Computed values

compound; symmetry; case; theory; remark; formation energy [eV per atom]
Cu2Cd0.5Mn0.5SnS4; I-42m, #121; random alloy; r2SCAN; -; -0.56
orthorhombic Al6Ru; Cmcm, #63; -; r2SCAN; -; -0.35
triclinic Bi4Ba8O17; P1, #1; -; r2SCAN; -; -2.18
Pd0.25Ir0.75Si; Pnma; random alloy; r2SCAN; -; -0.72
PuH2Br; R-3m; -; r2SCAN+rVV10; -; -1.07
Hg0.633Ti0.367Se; P1; random alloy; r2SCAN+rVV10; The cell didn't keep the structure that is given, since its atoms moved up to 3.6 Å from their sites and it was strained by 6%, so its values are those of a distorted form; -0.56
tetragonal SnRuLi2N; P4/mmm, #123; -; r2SCAN; -; -0.34
Y0.233Ca0.767Ge; Cmcm; random alloy; r2SCAN; -; -0.78
orthorhombic CoLa2C; Immm, #71; -; r2SCAN+rVV10; -; -0.17
CdSnSCl2; Cmcm; -; r2SCAN+rVV10; -; -1.07
Ca4Bi0.467As1.533O; I4/mmm; random alloy; r2SCAN+rVV10; -; -1.92
CaV0.25Mn0.75O3; Pnma, #62; random alloy; r2SCAN+U; -; -2.65